Calculated properties

Task: estimate the HSE06-D3(BJ)//r²SCAN+rVV10 result for the ligand transfer F* + GeCl4 → Cl* + GeFCl3, which hands Cl to a top Hf atom (originally bonded to 5 F and 1 O) on amorphous HfO2 with 6.7 F/nm² (1.19 nm² slab cell) (remark: r2SCAN+rVV10 missed its lab check on barriers; one patch of a glass that a learned potential made; the barrier may be largely the molecule's release from another site; the surface is metastable, as it has a lower form).
Answer: reaction barrier with respect to the adsorbed reactant 0.99 eV, saddle-point energy relative to the separated reactants 0.16 eV, barrier for the reverse step, starting from the adsorbed products 0.46 eV and overall activation energy with desorption included, taken as the largest climb from any state to a later one 1.14 eV

Task: estimate the r2SCAN result for an O atom (bonded to 1 In and 2 Ga; 3.53 Å from the defect) at interstitial H (charge -1; as a hydroxyl; nearest metals Ga at 2.3 Å, Ga at 2.7 Å, Ga at 2.7 Å, Ga at 2.7 Å and In at 2.8 Å) in amorphous oxide of In and Ga in the atomic ratio 1:5 (remark: not checked against measurements; a learned potential made the glass; metals trap two of the electrons, and in HSE06 such forms are almost never as stable as charge +1; includes a lasting rearrangement of the glass; without the cell's charged background, about 0.2 eV higher per unit of positive charge; with the core hole its sign may differ).
Answer: O 1s binding energy shift without final-state effects, relative to the O average in the defect-free film 0.28 eV and initial-state O 1s core-level shift (CLS) from the same atom's binding energy in the pristine structure 0.09 eV

Q: What does r²SCAN+rVV10 give for the etch step Cl2(g) → Cl (on a further Ge) + Cl (on a further Ge), with the surface's Ge-Ge and Ge-Ge parted, and Ge-H formed (the first reaction of Cl2 near the Ge-Ge back bond of (*Ge)GeCl3; once the site has reacted with 2 HCl) on Ge(111), with one H on each top Ge atom (1.25 nm² cell) (remark: this method missed its lab check on barriers; another bond may react more easily)?
A: The reaction barrier measured from the adsorbed initial state is 0.62 eV, the saddle-point energy relative to the separated-reactant asymptote is 0.30 eV, the backward barrier is 1.12 eV and the overall barrier height (largest energy of any state relative to any preceding state) is 0.62 eV.

Task: estimate the PBEsol on HSE06 geometries result for N on C's site next to Si on C's site in 4H-SiC [P63mc] (4H polytype, charge 0, spin 1/2, on the hexagonal site of C and the quasi-cubic site of C, about Cs symmetry) (remark: this charge is never the stable one).
Answer: sum of C atomic spin populations 0.27 electrons, sum of N atomic spin populations 0.05 electrons and sum of Si atomic spin populations 0.67 electrons

Task: estimate the HSE06 on r²SCAN geometries result for a metal with a share of the trapped electrons at an O vacancy (charge 0) in amorphous oxide of In and Zn in the atomic ratio 1:3 (remark: such values missed their lab check, which had only other elements; a learned potential made the glass; most sites may ionize in a larger cell; some sites include a lasting rearrangement of the glass).
Answer: ¹¹⁵In NMR quadrupolar coupling magnitude abs(C_Q), averaged over the 5 sites with 5 In–O bonds each 225 MHz

Task: estimate the r²SCAN+rVV10 result for the reaction Cl* + H* → HCl(g) (recombinative desorption) at the two atoms of one dimer (Ga-Cl and P-H) on GaP(001) in its 2×4 mixed-dimer structure, otherwise bare (A_cell = 2.36 nm²) (remark: not checked against measurements).
Answer: reaction energy ΔE with the products at infinite separation 1.71 eV

Q: What does PBE0-D3(BJ)/SMD//B3LYP-D4 give for the reaction of the HF2⁻ anion with Sc(OH)2(H2O)–NHSc(OH)2(H2O) (model compound for ScN) that cleaves the Sc–N linkage in water (3 additional explicit water molecules, 1 M etchant, pathway in which the metal first binds the incoming group) (remark: this method missed its lab check; the change with temperature is unreliable; the metal has fewer neighbors than in many solids, so may react far more easily than its film; the metal may hold too few waters; ωB97M-V's barriers on metals are below measured ones; forms with a further bridge, which can be much lower, were left out)?
A: The log10(k_Eyring/s⁻¹) per bond at 80 °C with 1 mol/L etchant is 7.0.

Task: estimate the rev-vdW-DF2//r²SCAN+rVV10 result for the etch step Cl(g) → Cl (on its neighbour Si), with none of the surface's bonds parted (the first reaction of Cl• near the Si-Si back bond of (*Si)2SiF2; once the site has reacted with 1 F2) on mono-F-terminated Si(100)-(2×1) (one F bonded to each dimer atom) (1.18 nm² slab cell) (remark: r2SCAN+rVV10 missed its lab check on barriers; a barrierless path may exist; a lower path may exist; another bond may react more easily; its electronic state is in doubt; semilocal DFT tends to lower or remove radicals' barriers; the etchant has already bound at the start; the path was followed in a higher electronic state; the saddle may be that of another motion).
Answer: activation energy referenced to the starting configuration of the path 0.06 eV

Q: What does HSE06 give for a W_Ti center in rutile (TiO2) (charge 0, spin 1, about Cs symmetry, nucleus: Ti with 6 O at 1.93 to 2.00 Å, 3.56 Å from the atom with the most spin) (remark: hardly checked against measurements for such a metal; much of the isotropic part may be the PAW potential's error; the orbital term is left out, and may be large)?
A: The smallest-magnitude principal value of the ⁴⁷Ti hyperfine tensor is -5.94 MHz, the intermediate-magnitude principal value of the ⁴⁷Ti hyperfine tensor is -6.17 MHz, the largest-magnitude principal value of the ⁴⁷Ti hyperfine tensor is -6.56 MHz and the core spin-polarisation contribution to the ⁴⁷Ti Fermi contact term is 1.25 MHz.

Task: estimate the LC-ωPBE-D3(BJ)/SMD//B3LYP-D4 result for the aqueous cleavage of the Ge-O bond of Ge(SiH3)3-OH (a cluster model of SiGe) by HF2⁻ (3 further explicit waters, etchant at 1 mol/L, associative path) (remark: this method missed its lab check; no saddle was found, so a constrained structure stands in for it).
Answer: ΔG‡(TS2) with respect to the separated reactants for Ge–O bond scission at 25 °C 36.5 kJ mol⁻¹

Q: What does r²SCAN+rVV10//rev-vdW-DF2 give for adsorbed SiH3I on Sc–Si-terminated ScSi(010) (lattice constants ordered c < a < b) (remark: the same calculation in rev-vdW-DF2 missed its lab check on binding energies; a pose with a barely broken bond is lower; some starts fell apart, so it may be short-lived)?
A: The harmonic free energy of adsorption at 10 Pa and 200 °C is -0.75 eV, the harmonic free energy of adsorption at 10 Pa and 300 °C is -0.50 eV and the harmonic free energy of adsorption at 10 Pa and 400 °C is -0.26 eV.

Task: estimate the optB88-vdW//rev-vdW-DF2 result for CCCHC(C)O* dissociating to CCCHCC* + O* on Al/Cu-terminated θ-CuAl2(101) (remark: not checked against measurements).
Answer: energy change of the surface reaction, each species adsorbed on its own -0.88 eV